crystal & space group & system & theory & adsorption energy E_ads of O at the r2SCAN level [eV] \\
\hline
Ga9Ru5Y2 & I4/mmm & (100) surface, slab: large & r2SCAN & -1.17 \\
Ni2Co2MgY & Imm2 & (011) surface & r2SCAN & -1.576 \\